* Ba3Au3Al in C2/m: DFT-r2SCAN formation energy -0.70 eV/atom
* RuBr<sub>4</sub> in P2/m: r²SCAN+rVV10 formation energy -0.36 eV/atom
* Pb4SeS3 in Cmmm: r²SCAN+rVV10 formation energy -0.67 eV/atom
* FrMoF<sub>6</sub> in Immm: r²SCAN+U formation energy -2.81 eV/atom
* cubic CeMn3Cr4O12 in Im-3: r²SCAN+U formation energy -2.48 eV/atom
* La<sub>4</sub>PSe<sub>3</sub> in Cmmm: r²SCAN+rVV10 formation energy -2.21 eV/atom
* VRuGe in P-3m1: DFT-r2SCAN formation energy -0.35 eV/atom
* Hf3Pd2Al7 in R-3m: DFT-r2SCAN formation energy -0.65 eV/atom
* K<sub>2</sub>AuTaS<sub>4</sub> in Fddd: r²SCAN+rVV10 formation energy -1.13 eV/atom
* Ba<sub>2</sub>Ag<sub>5</sub>Au<sub>12</sub> in R-3m: DFT-r2SCAN formation energy -0.31 eV/atom
* NbWMo<sub>6</sub> in P4/mmm: DFT-r2SCAN formation energy -0.05 eV/atom
* Pt<sub>5</sub>Ge<sub>2</sub> in C2/c: DFT-r2SCAN formation energy -0.27 eV/atom